Calculated properties

Crystal, Symmetry, Functional, Remark, Result
NaZnP, P4/nmm, HSE06+SOC, -, intrinsic thermopower at 900 K with a scattering rate proportional to the density of states -859 μV/K
Cu3AsSe2S2, C2, r2SCAN+SOC, "The undoped crystal's own electrons and holes change the coefficient by 10 μV/K or more up to 10²¹ per cm³ at 300 K, up to 10²¹ at 600 K and up to 10²¹ at 900 K, and the second set's often at heavier doping and lower temperature too. Those values hang on the overlap, and on giving electrons and holes the same relaxation time. r2SCAN can close a real gap. HSE06 gives these bands a gap of 0.21 eV", intrinsic thermopower at room temperature with a scattering rate proportional to the density of states 4 μV/K; intrinsic thermopower at 600 K with a scattering rate proportional to the density of states 8 μV/K; intrinsic thermopower at 900 K with a scattering rate proportional to the density of states 11 μV/K